When Ti3SiO8 (C2/m) (+1.6% biaxial strain in the (001) plane, other dimensions held) is calculated with GGA-PBE, the directionally averaged hole effective mass (harmonic mean) is 2.315 m_e and the avg. in-plane stress (+ = tension) is 8.113 GPa.
When the titanium cobalt germanide TiCo6Ge6 (P6/mmm) (+1% biaxial strain in the (11-20) plane) is calculated with GGA-PBEsol, the volume is 13 Å^3/atom.
When CuSiSb2 (P4/mmm) is calculated with WC (remark: doubtful), the mean density of states in a window of roughly ±0.2 eV centred on EF is 0.485 states/eV per atom and the average Fermi velocity is 10.04 10⁵ m/s.
We ran GGA-PBEsol on intermetallic PtCu3 (Pm-3m) (on the lattice of PtNi3) (remark: doubtful) and found that its average Fermi velocity is 5.901 10⁵ m/s.